First-principles data

cubic MgZrPdAg (space group F-43m, cubic)
functional: mBEEF
E_f: -0.51 eV atom⁻¹

Li2NaInCl6 (space group R3), -2.4% biaxial strain in the (10-10) plane, other dimensions held
functional: GW (G0W0 from HSE06)
theoretical band-gap energy: 6.87 eV

rhombohedral LiLaS2 (space group R-3m, rhombohedral)
functional: DFT-PBEsol
E_f: -1.86 eV atom⁻¹

C15 TiCr2, +3% biaxial strain in the (001) plane
functional: DFT-r2SCAN
theoretical band-gap energy: 0.00 eV

triclinic Nb3MoW2Ru3Ni3 (space group P-1, triclinic)
functional: DFT-r2SCAN
E_f: -0.08 eV atom⁻¹

tetragonal AuZn2AlTe4 (space group I-42m, tetragonal)
functional: PET-OMat-S (machine-learned potential)
volume per atom: 30.2 Å3/atom

orthorhombic PtPd5GeSi2 (space group Amm2, orthorhombic)
functional: DFT-PBEsol
a-axis lattice constant: 3.544 Å
lattice constant b: 11.14 Å
lattice constant c: 6.534 Å
crystal density: 11.02 g/cc
mean nearest-neighbour distance: 2.452 Å

rhombohedral MgSnSe3 (space group R-3, rhombohedral)
functional: DFT (LDA)
volume per atom: 24.2 Å3/atom